First-principles data

| Compound | Symmetry | Theory | Thermopower of the undoped material at 600 K assuming DOS-proportional scattering [uV/K] | Thermopower of the undoped material at 900 K assuming DOS-proportional scattering [uV/K] |
|---|---|---|---|---|
| Ba$_{2}$YGaTe$_{5}$ | Cmc2$_{1}$, No. 36 | HSE06 + spin-orbit coupling | -505 | -382 |